Calculated properties

Formula  Symmetry  System  Method  Remark  Result
NaAuSe2  P21/c  (010) surface, 16.7 Å film  vdW-DF3-opt2  -  electron affinity 4.87 eV
Rh$_{3}$Al  No. 139  aluminum-site lead (PbAl), on 1 of 8 sublattice sites  r²SCAN  -  lattice constant a 3.864 Å; lattice constant c 7.470 Å; mean distance from the doped site to its 12 nearest neighbours 2.781 Å; change in volume per atom 2.018 %
RuPt$_{5}$  No. 123  -  PET-OMAD-S (machine-learned potential)  -  volume 14.7 Å³/atom
Ba$_{3}$Mg$_{2}$  No. 123  (1 0 1) surface, film 12.6 angstroms in thickness  HSE06  -  calculated band gap 0.00 eV
USiS  No. 129  neutral silicon vacancy (VSi), 24-atom supercell, referenced to the pure elements  PBEsol  -  formation energy 2.26 eV
Na$_{2}$AuSn$_{3}$  No. 194  sodium-site cadmium (CdNa) (6-fold site), on 1 of 8 sublattice sites  r2SCAN+rVV10  -  substitution energy 1.24 eV
Ba$_{2}$ThS$_{6}$  No. 137  (1 0 0) surface, film 10.9 angstroms in thickness  r2SCAN+SOC  doubtful: it includes the strain energy of another functional's geometry  surface energy 0.50 J/m2
ordered Ba$_{0.5}$Sr$_{0.5}$  No. 164  (10$\bar{1}$0) surface, film 14.7 angstroms in thickness  WC  -  density of states within about 0.2 eV of the Fermi level 1.843 states/eV per atom
Heusler Co$_{2}$FeSi  -  iron-site palladium (PdFe), on 1 of 8 sublattice sites  PBEsol+DMFT  -  largest lasting moment of a d shell in the paramagnet 2.554 μB; largest instantaneous moment of a d shell 2.756 μB
WInO4  Cmmm  -  BEEF-vdW  doubtful: it includes the strain energy of another functional's geometry  formation energy -1.79 eV/atom
Zr3PdAu2Zn3  P-62m  -  vdW-DF3-opt1  -  density of states within about 0.2 eV of the Fermi level 0.613 states/eV per atom
Cu3AgAl4O8  R-3m  -  r2SCAN+D4  -  formation energy -2.28 eV/atom
ordered Mg$_{0.25}$Cd$_{0.75}$S  No. 156  cadmium-site gold (AuCd) (site 1 of 3), on 1 of 12 sublattice sites  PBE0  doubtful: a missing or small moment may come from starting with too little spin, or none  calculated widest gap near the Fermi level 1.970 eV; calculated gap between filled and empty levels 0.000 eV; net spin moment of the cell 0.000 μB; largest spin moment on one atom 0.000 μB
Cs$_{2}$GeF$_{2}$BrCl$_{3}$  No. 42  -  rMS-RPBEl  doubtful: it includes the strain energy of another functional's geometry  energy of mixing from Cs2GeF2Cl4 and Cs2GeF2Br4 in the I4/mmm structure 1.232 meV/atom
YLuTa$_{2}$O$_{8}$  No. 5  -  SevenNet-l3i5 (machine-learned potential)  -  formation energy -3.26 eV/atom
CaCoOS  No. 36  -  r2SCAN+rVV10  -  calculated widest gap near the Fermi level 1.242 eV; calculated gap between filled and empty levels 1.242 eV